B on Ti's site in amorphous TiN, mean over sites | r²SCAN (remark: not checked against measurements; a learned potential made the glass; some hops differ from the host atom's; only 2 sites gave a value; sites were chosen for an easy hop of the host's atom) | binding energy to a neighboring Ti vacancy (positive = attractive) 0.44 eV | ΔQ relative to Ti self-diffusion (ΔEm − Eb, vacancy mechanism, Eb > 0 for attraction) -0.25 eV
Na on Ti's site in amorphous Ru50Ti50, mean over sites | RPBE on r²SCAN geometries (remark: not checked against measurements; a learned potential made the glass; some hops don't start from their lowest state; only 1 site gave a value; sites were chosen for an easy hop of the host's atom) | binding energy to a neighboring Ti vacancy (positive = attractive) 0.06 eV
hafnium in place of an titanium atom in amorphous TiB2, average over sites | RPBE on r²SCAN geometries (remark: not checked against measurements; a learned potential made the glass; sites were chosen for an easy hop of the host's atom) | binding energy to a neighboring Ti vacancy (positive = attractive) 0.16 eV | migration barrier into a neighboring Ti vacancy 1.70 eV | ΔQ relative to Ti self-diffusion (ΔEm − Eb, vacancy mechanism, Eb > 0 for attraction) -0.13 eV